DSH+SOC predicts that LaSi2NbO8 (space group I-4) has a calculated VBM–CBM gap of 4.87 eV.
DFT-PBEsol predicts that AlIn₃ScN₅ (space group No. 160) (+3% uniaxial strain along [1-100]) has a calculated VBM–CBM gap of 0.41 eV.
mBJ predicts that GaYMgO₄ (space group No. 74) (on the lattice of MgScGaO4) has a calculated VBM–CBM gap of 5.08 eV.
TPSS gives BeGeSb₂ (space group No. 122) (remark: doubtful: the gap is so narrow that the bands may be crossed or inverted) a calculated VBM–CBM gap of 0.06 eV.
DFT (r2SCAN) predicts that Pb₂NaKBr₆ (space group No. 146) has a calculated VBM–CBM gap of 3.15 eV.
hybrid DFT (HSE06) gives Ba₂K₂AsP (space group No. 115) a calculated VBM–CBM gap of 1.64 eV.
hybrid DFT (HSE06) predicts that GaIn₂P₂Sb (space group No. 119) (at 2 GPa) has a calculated VBM–CBM gap of 0.95 eV.
r2SCAN0 predicts that Zr₂N₂O (space group No. 139) (-0.8% biaxial strain in the (001) plane) has a calculated VBM–CBM gap of 3.85 eV.
DSH gives TaAsO5 (space group P4/nmm) a calculated VBM–CBM gap of 6.85 eV.
DFT (r2SCAN) gives GeO₂ (space group No. 14) a calculated VBM–CBM gap of 4.29 eV. In the lab, GeO2 (rutile, P42/mnm) shows a band gap of 4.68 eV.
HSE12s+SOC gives Hf2S (space group P63/mmc) (+2.4% biaxial strain in the (10-10) plane) a calculated VBM–CBM gap of 0.00 eV.
hybrid DFT (HSE06) gives Al₂Ge₂O₇ (space group No. 12) a calculated VBM–CBM gap of 5.70 eV.